[r²SCAN] Sr₃V₂O₈ in R3̄m: crystallographic density D_x = 4.48 g cm⁻³, formation energy ΔE_cp relative to the most competing phases = -90 meV atom⁻¹, cohesive energy = 6.01 eV atom⁻¹
[r²SCAN] Mg₃IrO₆ in R3̄: crystallographic density D_x = 5.75 g cm⁻³, formation energy ΔE_cp relative to the most competing phases = 28 meV atom⁻¹, cohesive energy = 5.00 eV atom⁻¹
[r²SCAN, with a core hole] BaZrSe₃ in Pnma, element: Se: mean Se 3d5/2 core-level binding energy from core-hole calculations = 52.64 eV, site-to-site spread in Se 3d5/2 binding energy (max − min) = 0.02 eV
[r²SCAN+rVV10] CdSn₅Sb₂ in I4̄2m: shear elastic modulus = 17 GPa, E = 45 GPa
[r²SCAN+rVV10] HfGeAs₂ in Pmm2: magnetic moment per atom = 0.00 Bohr magnetons per atom
[r²SCAN] Ni3Pd2Cu in P4/mmm, (102) surface: specific surface energy = 1.79 J/m^2
[r²SCAN] (210) pyrochlore Bi₂Ti₂O₇ surface (remark: perhaps lowered by a distortion): specific surface energy = 0.65 J/m^2
[HSE06] Ca₂Mg₃CdNiS₇ in R3m: calculated energy band gap = 2.56 eV